Task: estimate the r²SCAN+rVV10 result for Ta8Mo7S (space group P4mm).
Answer: magnetic moment per atom 0.00 μB/atom

Task: estimate the r2SCAN result for a (1 1 0) slab of Ta2O5 (space group C2/c).
Answer: γ_surf 0.49 J/m^2

Task: estimate the r²SCAN+U+rVV10 result for SrV2F12 (space group P2_1).
Answer: E_form -3.10 eV/atom

Task: estimate the HSE06 result for B7AsO12 (space group P2_1/c).
Answer: calculated electronic band gap 6.71 eV

Q: What does r2SCAN give for Pt3GaSi5 (space group Imm2)?
A: The E_form is -0.51 eV/atom.

Q: What does r2SCAN give for Ce3Zr9C8N4 (space group Pmm2)?
A: The D_calc is 7.01 g/cm³, the E_hull (compound itself excluded from the hull) is 47 meV/atom, the E_coh is 7.19 eV/atom and the DOS(EF) is 0.33 per eV per atom.

Task: estimate the an independent-particle absorption spectrum (r²SCAN+rVV10, shifted to HSE06's gap) result for CdPdSn2O6 (space group Cmmm) (gap: HSE06, wavelength: 589, thickness: 500).
Answer: calculated absorption onset offset E_onset − Eg 1.87 eV, n(589 nm) 2.20 and birefringence Δn at 589 nm 0.070

Q: What does r2SCAN give for CaSb2O4 (space group C2/m)?
A: The V/N is 17.2 Å3/atom.

Q: What does r2SCAN give for TaMnAl (space group Cmcm)?
A: The V/N is 14.9 Å3/atom.

Q: What does r2SCAN give for a (1 0 0) slab of VBO4 (space group I-4)?
A: The γ_surf is 0.27 J/m^2.

Q: What does r2SCAN give for a (1 1 1) slab of MgCuGa2 (space group P4/mmm)?
A: The γ_surf is 0.70 J/m^2.

Task: estimate the r2SCAN result for RbV16S4 (space group Cmmm) (face: (1 0 0)).
Answer: average surface energy of the equilibrium crystal shape 0.70 J/m^2, largest {hkl} Wulff area fraction 71 % and elongation of the equilibrium crystal shape 1